Computed values

ωB97M-V//r²SCAN+rVV10 gives MoCl₅ adsorbed on the hydroxylated bixbyite In₂O₃ (111) surface (3.4 bridging OH nm⁻²) (coverage 0.56 per nm², reacted: split into MoOCl4 (with O from the surface, on In and O) and Cl (on In), 1 Mo-Cl bond opened) (remark: not checked against measurements; other products may be lower) a reactive chemisorption energy, gas-phase reference (negative = exothermic) of -4.71 eV.
RPBE-D3//r²SCAN+rVV10 gives atomic N adsorbed on GaN(0001), with three Cl for every four top Ga atoms (coverage 0.95 per nm², reacted: NCl (with Cl from the surface, on Ga)) (remark: not checked against measurements; the slab has an unscreened polarization field; other products may be lower) a reactive chemisorption energy, gas-phase reference (negative = exothermic) of -2.00 eV.
vdW-DF2 predicts that H₂O₂ adsorbed on the clean Ta(110) surface (coverage 0.81 per nm², reacted: split into 2 × OH (on Ta), 1 O-O bond opened) (remark: the same calculation in r2SCAN+rVV10 missed its lab check) has a reactive chemisorption energy, gas-phase reference (negative = exothermic) of -7.26 eV.
ωB97M-V//r²SCAN+rVV10 predicts that the O₂/β-Si₃N₄(101̄0) adsorption system with site densities of 4.5 per nm² for NH₂ and 4.5 per nm² for NH (coverage 0.76 per nm², reacted: split into O (on Si) and NOH2 (with NH2 from the surface, unbound), 1 O-O bond opened) (remark: not checked against measurements; other products may be lower) has a reactive chemisorption energy, gas-phase reference (negative = exothermic) of 0.24 eV.
ωB97M-V//r²SCAN+rVV10 gives ZrCl₄ on a clean Si(111) slab with a (2×2) adatom–rest-atom structure (coverage 0.65 per nm², reacted: split into ZrCl3 (on Si) and Cl (on Si), 1 Zr-Cl bond opened) (remark: the same calculation in r2SCAN+rVV10 missed its lab check; other products may be lower) a reactive chemisorption energy, gas-phase reference (negative = exothermic) of -1.95 eV.
RPBE-D3//r²SCAN+rVV10 gives acetylacetone (enol) adsorbed on bare 4H-SiC(11-20) (coverage 0.93 per nm², reacted: split into C5H7O2 (on C and Si) and H (on C), 1 O-H bond opened and 1 C-C bond formed) (remark: the same calculation in r2SCAN+rVV10 missed its lab check; other products may be lower) a reactive chemisorption energy, gas-phase reference (negative = exothermic) of -4.45 eV.
rev-vdW-DF2//r²SCAN+rVV10 gives Ta(NtBu)(NEt2)3 adsorbed on hydroxylated β-Ga2O3(010), with 5.8 terminal OH and 5.8 bridging OH per nm² (coverage 0.49 per nm², reacted: TaC16H40N4 (with H from the surface, on O)) (remark: not checked against measurements; other products may be lower) a reactive chemisorption energy, gas-phase reference (negative = exothermic) of -1.62 eV.
vdW-DF2 predicts that NF3 adsorbed on θ-TaN(0001), with a full layer of NH in the places of the next N (coverage 1.12 per nm², reacted: split into NF (on Ta) and 2 × F (on Ta), 2 F-N bonds opened) (remark: not checked against measurements; an idealized termination; other products may be lower) has a reactive chemisorption energy, gas-phase reference (negative = exothermic) of -6.30 eV.
HSE06-D3//r²SCAN+rVV10 predicts that W(CO)6 adsorbed on a free monolayer of MoS2, with one top S in 16 missing (coverage 0.72 per nm², reacted: split into WC5O5 (unbound) and CO (on Mo), 1 W-C bond opened and 1 W-O bond formed) (remark: not checked against measurements; other products may be lower) has a reactive chemisorption energy, gas-phase reference (negative = exothermic) of -1.13 eV.
r²SCAN+rVV10 predicts that Si₂H₆ on the clean bixbyite Y₂O₃(111) surface (coverage 0.52 per nm², reacted: split into SiH3 (on Y) and SiH3 (on O), 1 Si-Si bond opened) (remark: not checked against measurements; other products may be lower) has a reactive chemisorption energy, gas-phase reference (negative = exothermic) of -2.26 eV.
ωB97M-V//r²SCAN+rVV10 predicts that H₂O₂ on clean monoclinic HfO₂(001) (coverage 0.95 per nm², reacted: split into O2H (on Hf) and H (on O), 1 O-H bond opened) (remark: the surface is metastable, as it has a lower form; other products may be lower) has a reactive chemisorption energy, gas-phase reference (negative = exothermic) of -3.24 eV.
HSE06-D3//r²SCAN+rVV10 gives HBr on hydroxyl-covered α-Al₂O₃ (11̄02) with μ1-OH and bridging OH densities of 4.1 and 4.1 nm⁻², respectively (coverage 0.82 per nm², reacted: split into Br (on Al) and H (on O), 1 Br-H bond opened) (remark: not checked against measurements; other products may be lower) a reactive chemisorption energy, gas-phase reference (negative = exothermic) of -2.23 eV.
RPBE-D3//r²SCAN+rVV10 gives adsorbed NF₃ on clean In₀.₅Ga₀.₅As(110) (coverage 0.69 per nm², reacted: split into NF2 (on As) and F (on Ga and In), 1 F-N bond opened) (remark: the same calculation in r2SCAN+rVV10 missed its lab check; the alloy is an ordered stand-in; other products may be lower) a reactive chemisorption energy, gas-phase reference (negative = exothermic) of -2.15 eV.
RPBE-D3//r²SCAN+rVV10 predicts that SiMe3Cl adsorbed on bare tetragonal SrTiO3(001), SrO-ended (coverage 0.83 per nm², reacted: split into SiC3H9 (on O) and Cl (on Sr), 1 Si-Cl bond opened) (remark: not checked against measurements; the real surface's reconstruction is left out; other products may be lower) has a reactive chemisorption energy, gas-phase reference (negative = exothermic) of -2.87 eV.
vdW-DF2 gives Si₂H₆ adsorbed on the clean Pd(111) surface (coverage 0.95 per nm², reacted: split into 2 × SiH (on Pd) and 4 × H (on Pd), 4 Si-H and 1 Si-Si bonds opened) (remark: the same calculation in r2SCAN+rVV10 missed its lab check) a reactive chemisorption energy, gas-phase reference (negative = exothermic) of -2.91 eV.
RPBE-D3//r²SCAN+rVV10 predicts that adsorbed Si₂Cl₆ on clean AlN(101̄0) (coverage 1.08 per nm², reacted: split into Si2Cl4 (on Al and N) and 2 × Cl (on Al), 2 Si-Cl bonds opened) (remark: not checked against measurements; other products may be lower) has a reactive chemisorption energy, gas-phase reference (negative = exothermic) of -5.86 eV.
ωB97M-V//r²SCAN+rVV10 gives MoCl5 adsorbed on hydroxylated wurtzite ZnO(0001), with 5.6 bridging OH per nm² (coverage 0.92 per nm², reacted: split into MoCl4 (on O and Zn) and Cl (on Zn), 1 Mo-Cl bond opened) (remark: not checked against measurements; the slab has an unscreened polarization field; other products may be lower) a reactive chemisorption energy, gas-phase reference (negative = exothermic) of -5.51 eV.
ωB97M-V//r²SCAN+rVV10 predicts that O₃ on alpha-cristobalite SiO₂(101) bearing 4.9 surface Cl per nm² (coverage 0.61 per nm², reacted: O3Cl (with Cl from the surface, on Si)) (remark: not checked against measurements; other products may be lower) has a reactive chemisorption energy, gas-phase reference (negative = exothermic) of -0.47 eV.
r²SCAN+rVV10 gives Hf(NEtMe)4 adsorbed on hydroxylated rutile SnO2(110), with 4.7 terminal OH and 4.7 bridging OH per nm² (coverage 0.58 per nm², reacted: HfC12H33N4 (with H from the surface, on O)) (remark: not checked against measurements; depends on the slab's thickness; other products may be lower) a reactive chemisorption energy, gas-phase reference (negative = exothermic) of -2.27 eV.
rev-vdW-DF2//r²SCAN+rVV10 predicts that Si2H6 adsorbed on bare hexagonal La2O3(0001) (coverage 0.83 per nm², reacted: split into SiH3 (on O) and SiH3 (on La), 1 Si-Si bond opened) (remark: not checked against measurements; other products may be lower) has a reactive chemisorption energy, gas-phase reference (negative = exothermic) of -0.76 eV.
HSE06-D3//r²SCAN+rVV10 predicts that adsorbed HBr on the hydroxylated (001) surface of monoclinic ZrO₂, with 7.5 bridging OH groups per nm² (coverage 0.93 per nm², reacted: split into Br (on Zr) and H (on O), 1 Br-H bond opened) (remark: not checked against measurements; other products may be lower) has a reactive chemisorption energy, gas-phase reference (negative = exothermic) of -1.72 eV.
r²SCAN+rVV10 predicts that XeF2 adsorbed on bare GaAs(110) (coverage 0.74 per nm², reacted: split into Xe (unbound), F (on Ga) and F (on As), 2 Xe-F bonds opened) (remark: this method missed its lab check) has a reactive chemisorption energy, gas-phase reference (negative = exothermic) of -5.04 eV.
vdW-DF2 gives RuCp2 adsorbed on bare Rh(111) (coverage 1.01 per nm², reacted: split into RuC5H5 (on Rh) and C5H5 (on Rh), 5 Ru-C bonds opened) (remark: the same calculation in r2SCAN+rVV10 missed its lab check; other products may be lower) a reactive chemisorption energy, gas-phase reference (negative = exothermic) of -1.74 eV.
rev-vdW-DF2 predicts that W(CO)₆ adsorbed on the clean Pt(111) surface (coverage 0.94 per nm², reacted: split into WC5O5 (on Pt) and CO (on Pt), 1 W-C bond opened) (remark: the same calculation in r2SCAN+rVV10 missed its lab check; other products may be lower) has a reactive chemisorption energy, gas-phase reference (negative = exothermic) of -3.38 eV.